We ran DFT-r2SCAN on CsAgF5 in #4 and found that its largest atomic moment is 0.33 μB, its magnetisation is 0.00 T and its lead of parallel spins over the best other order is -24.1 meV per magnetic atom.